Q: What does r²SCAN+D3(BJ) give for neutral Li in an interstitial position (Liᵢ) in skippenite (Bi₂Se₂Te) [R3̄m] (relative to the pure elements, supercell of 35 atoms) (remark: doubtful)?
A: The formation energy E_f is -1.1 eV.

Task: estimate the SCAN result for a neutral P interstitial (Pᵢ) in AlGaP₂ [P4/mmm] (relative to the pure elements, supercell of 32 atoms) (remark: doubtful: it includes the strain energy of another functional's geometry).
Answer: formation energy E_f 1.6 eV

Task: estimate the PW91 result for a neutral Ge-site vacancy (V_Ge) in rutile germanium dioxide [P4₂/mnm] (supercell size: 24 atoms, chemical potential limit: O-rich) (remark: doubtful: it includes the strain energy of another functional's geometry).
Answer: formation energy E_f 6.3 eV

Task: estimate the SevenNet-l3i5 (machine-learned potential) result for a neutral Al-site vacancy (V_Al) (next to 6 Al, 4 Pt and 4 Ru) in Ru₂Pt₂NiAl₅ [P4mm] (relative to the pure elements, supercell of 40 atoms).
Answer: formation energy E_f 2.9 eV

Task: estimate the GGA-PBEsol result for neutral In on the Sc site (In_Sc) (site 2 of 2) in YInSc₄N₆ [Cmmm] (relative to the pure elements, supercell of 24 atoms) (remark: doubtful: it includes the strain energy of another functional's geometry).
Answer: formation energy E_f 4.6 eV

Task: estimate the PBEsol+D3(BJ) result for a neutral Al-site vacancy (V_Al) in GaAlO₃ [R32] (relative to the pure elements, supercell of 40 atoms) (remark: doubtful: it includes the strain energy of another functional's geometry).
Answer: formation energy E_f 12.6 eV

Task: estimate the MACE-MPA-0+D3(BJ) (machine-learned potential) result for a neutral Cu-on-Ag antisite in AgCuIn2Se4 [I-4] (32-atom cell, from the pure elements).
Answer: formation energy E_f 0.0 eV

Task: estimate the AM05 result for a neutral Ru vacancy in RuPtGeSi [P21] (32-atom cell, from the pure elements) (remark: doubtful: it includes the strain energy of another functional's geometry).
Answer: formation energy E_f 1.4 eV